Simulation summary

TM predicts that a neutral vacancy on the tellurium sublattice in a sheet of ZrTeS<sub>4</sub> (supercell size: 36 atoms) has an E<sub>vac</sub> − E<sub>VBM</sub> of 6.39 eV. DFT (PBEsol) predicts that the (010) surface plane of Bi<sub>2</sub>SSe<sub>2</sub> (#62) (8.1 Å slab) has an E<sub>vac</sub> − E<sub>VBM</sub> of 5.56 eV. hybrid DFT (HSE06) predicts that a neutral Ga-on-Te antisite in a sheet of Ga2TeSe (32-atom cell) (remark: doubtful) has an E<sub>vac</sub> − E<sub>VBM</sub> of 5.15 eV. DFT (r2SCAN) gives a (001) film of CsHg2GaSe4 (about 9 Å thick (on the ordered crystal's own axes), with Cu for the outermost Hg) an E<sub>vac</sub> − E<sub>VBM</sub> of 5.72 eV. vdW-DF-C09 gives the (11-20) surface plane of CsSnBi (#186) (9.2 Å slab) an E<sub>vac</sub> − E<sub>VBM</sub> of 3.23 eV. DFT-LDA predicts that the (100) surface plane of CsKS (#129) (12.6 Å slab) has an E<sub>vac</sub> − E<sub>VBM</sub> of 3.23 eV. hybrid DFT (HSE06) predicts that the (100) surface plane of ordered Mg<sub>0.5</sub>Zn<sub>0.5</sub>S (#62) (9.4 Å slab) has an E<sub>vac</sub> − E<sub>VBM</sub> of 6.34 eV. HISS predicts that the (100) surface plane of Cd<sub>2</sub>Zn<sub>3</sub>S<sub>4</sub>Se (#44) (5.9 Å slab) has an E<sub>vac</sub> − E<sub>VBM</sub> of 6.68 eV. HISS gives the (010) surface plane of Cs<sub>2</sub>PdSb<sub>2</sub> (#63) (22.6 Å slab) an E<sub>vac</sub> − E<sub>VBM</sub> of 2.66 eV. DFT-LDA predicts that the (100) surface of YBiV2O8 (I-4m2) (7.2 Å film) has an E<sub>vac</sub> − E<sub>VBM</sub> of 7.56 eV. DFT (PBEsol) gives the (010) surface plane of BiNbO<sub>4</sub> (#15) (16.8 Å slab) an E<sub>vac</sub> − E<sub>VBM</sub> of 7.37 eV. DFT (PBEsol) predicts that the (010) surface of SrLaCuTe3 (P21/m) (6.6 Å film) has an E<sub>vac</sub> − E<sub>VBM</sub> of 4.24 eV.